First-principles data

initially adsorbate-free Al(111) slab with O added at an areal density of 7.3 nm⁻², recoil ejection of O from the surface, kick along the outward normal to the O atom, which has 3 O-Al bonds to the surface and is outermost, 0.83 nm² cell at 0 K; r2SCAN molecular dynamics (remark: this method missed its lab check on differences between elements' cohesive energies); minimum recoil energy for ejection: 10.4 eV; recoil threshold in units of the frozen-atom removal energy: 1.25